Simulation summary

We ran PET-OMat-S (machine-learned potential) on Cu2InGaTe4 (space group I-42m) and found that its lowest optical phonon at the zone centre (negative if imaginary) is 46.18 cm⁻¹, its mean lattice thermal conductivity at 300 K is 6.694 W/(m K), its lattice thermal conductivity across the c axis at 300 K is 7.032 W/(m K), its lattice thermal conductivity along the c axis at 300 K is 6.018 W/(m K) and its mean lattice thermal conductivity at 300 K with a single isotope of each element is 6.791 W/(m K).

When Ba₂MoO₄ (space group I4/mmm) is calculated with DFT-r2SCAN, the lowest optical phonon at the zone centre (negative if imaginary) is 93.87 cm⁻¹.

We ran DFT-HSE06 on HfZr2C3 (space group P3m1) (-1.6% biaxial strain in the (0001) plane) and found that its lowest optical phonon at the zone centre (negative if imaginary) is 66.63 cm⁻¹.

When Mg6AgZn (space group I4/mmm) is calculated with PET-OMat-S (machine-learned potential), the lowest optical phonon at the zone centre (negative if imaginary) is 57.80 cm⁻¹.

When TlNbO₄ (space group P2/c) is calculated with DFT-HSE06, the lowest optical phonon at the zone centre (negative if imaginary) is 84.98 cm⁻¹.

When V₃Mo₂ (space group R3̄m) (uniaxial ε_[0001] = -2.25%, ε_⊥ = 0) is calculated with PET-OMat-S (machine-learned potential), the lowest optical phonon at the zone centre (negative if imaginary) is 204.4 cm⁻¹.

We ran MACE-MPA-0 (machine-learned potential) on RuPd₅ (space group P6̄2m) (+3% uniaxial deformation along [112̄0]) and found that its lowest optical phonon at the zone centre (negative if imaginary) is 72.39 cm⁻¹.

We ran DFT-r2SCAN on Pb₄CdSTe₄ (space group R3̄m) (+1% uniaxial deformation along [11̄00]) and found that its lowest optical phonon at the zone centre (negative if imaginary) is 16.45 cm⁻¹.

When InGa₃AlAs₅ (space group R3m) is calculated with SevenNet-l3i5 (machine-learned potential), the lowest optical phonon at the zone centre (negative if imaginary) is 38.11 cm⁻¹.

We ran PET-OMat-S (machine-learned potential) on HfNbC₂ (space group R3m) (constrained to the TiNbC₂ lattice) and found that its lowest optical phonon at the zone centre (negative if imaginary) is 169.0 cm⁻¹.

When L10 FePt (space group P4/mmm) (uniaxial ε_[100] = +3%, ε_⊥ = 0) is calculated with DFT-r2SCAN, the lowest optical phonon at the zone centre (negative if imaginary) is 150.2 cm⁻¹.

When NbCo₃S₄ (space group P4̄3m) is calculated with DFT-r2SCAN (remark: not the ground state; doubtful: the cells may be in different spin or electronic states, so their differences needn't come from the stated change), the lowest optical phonon at the zone centre (negative if imaginary) is -625.2 cm⁻¹.

When Ga₃AlAs₃Sb (space group R3m) (shear strain of +3.6% between the [0001] and [11̄00] directions) is calculated with PET-OMat-S+D3(BJ) (machine-learned potential), the lowest optical phonon at the zone centre (negative if imaginary) is 38.66 cm⁻¹.

We ran DFT-r2SCAN on SiGeO₄ (space group P2₁2₁2) and found that its lowest optical phonon at the zone centre (negative if imaginary) is 244.3 cm⁻¹, its mean lattice thermal conductivity at 300 K is 28.56 W/(m K) and its mean lattice thermal conductivity at 300 K with a single isotope of each element is 29.63 W/(m K).

We ran rVV10 on PtSe2I6 (space group P-1) and found that its lowest optical phonon at the zone centre (negative if imaginary) is 22.60 cm⁻¹.

We ran rVV10 on La₄AsPCl₄ (space group C2/m) and found that its lowest optical phonon at the zone centre (negative if imaginary) is 71.89 cm⁻¹.

We ran EAM (force field) on Pd₂Ag₂Al (space group I4/mmm) (remark: doubtful: it relaxed to a cell whose proportions differ from the given one's by over 8%) and found that its lowest optical phonon at the zone centre (negative if imaginary) is 63.80 cm⁻¹.

When NaClF (space group I4/mmm) is calculated with DFT-r2SCAN, the lowest optical phonon at the zone centre (negative if imaginary) is 59.57 cm⁻¹, the mean electronic relative permittivity is 2.461, the long-wavelength refractive index (mean over directions) is 1.569 and the birefringence (extraordinary less ordinary index) is 0.360.

We ran DFT-PBEsol on Ge₃Sn₆C (space group R3m) and found that its lowest optical phonon at the zone centre (negative if imaginary) is 26.01 cm⁻¹.

When TiNbRu₂ (space group P4/mmm) (shear strain of +2.4% between the [100] and [001] directions) is calculated with DFT-PBEsol, the lowest optical phonon at the zone centre (negative if imaginary) is 112.0 cm⁻¹.

When PbGe2Te3 (space group Cm) (-1% biaxial strain in the (001) plane) is calculated with DFT-r2SCAN, the lowest optical phonon at the zone centre (negative if imaginary) is 46.29 cm⁻¹.

When Sn₂GeS₅Se (space group P3m1) is calculated with r2SCAN+rVV10, the lowest optical phonon at the zone centre (negative if imaginary) is 20.90 cm⁻¹.

When gamma-InSe (shear strain of +2.25% between the [11̄00] and [112̄0] directions) is calculated with DFT (LDA), the lowest optical phonon at the zone centre (negative if imaginary) is 39.09 cm⁻¹.

When TlF (space group P4/nmm) (pressurized to 1.5 GPa) is calculated with rVV10, the lowest optical phonon at the zone centre (negative if imaginary) is 41.23 cm⁻¹.